DFT results

MeSO3H adsorbed on bare TiN(100), intact molecule, surface coverage 0.86 nm^-2 / vdW-DF2 (remark: at best metastable, as a reacted form is lower in r2SCAN+rVV10) / shortest O-Ti bond length between adsorbate and surface: 2.45 Å
OH adsorbed on hydroxylated anatase TiO2(001), with 4.7 terminal OH per nm², intact molecule, surface coverage 0.78 nm^-2 / r²SCAN+rVV10 (remark: the real surface's reconstruction is left out) / shortest O-Ti bond length between adsorbate and surface: 2.19 Å / largest O-H bond length change upon adsorption: -0.001 Å
O adatom on a bare TiC(100) slab, 0.82/nm² coverage / RPBE / shortest O-Ti bond length between adsorbate and surface: 2.15 Å
H2O/C54-TiSi2(001), clean surface, intact molecule, surface coverage 0.64 nm^-2 / rev-vdW-DF2 (remark: the thin slab distorts; the surface is metastable, as it has a lower form) / shortest O-Ti bond length between adsorbate and surface: 2.22 Å